Simulation summary

compound & space group & method & remark & energy of mixing from K5AuAs2 and K5AuP2 in the P63/mmc structure [meV/atom] \\
\hline
trigonal ordered K$_{5}$AuAs$_{1.5}$P$_{0.5}$ & P3m1, no. 156 & HSE06+D3(BJ) & doubtful: it includes the strain energy of another functional's geometry & 0.009 \\